First-principles data

charge-compensated Sc-doped tetragonal Hf<sub>0.5</sub>Zr<sub>0.5</sub>O<sub>2</sub> (P42/nmc) with Sc on 6.25% of cation sites and vacancies on 1.56% of O sites, clamped to the polar phase's (111) plane at -3% biaxial strain, in its own lowest orientation, one quasi-random Hf15Zr15Sc2O63 cell; r²SCAN+rVV10 (remark: the tetragonal cell is distorted, and is tetragonal only on average); mean Bader charge of Sc 2.12 e; mean Bader charge of Hf 2.72 e; mean Bader charge of Zr 2.68 e; mean Bader charge of O -1.35 e
P21/c monoclinic phase of ZrO<sub>2</sub> with Sc dopants at 6.25% of cation sites and charge-neutralizing O vacancies at 1.56% of sites, clamped to the polar phase's (001) plane at -2% biaxial strain, in its own lowest orientation, one quasi-random Zr30Sc2O63 cell; r²SCAN+rVV10; mean Bader charge of Sc 2.10 e; mean Bader charge of Zr 2.67 e; mean Bader charge of O -1.34 e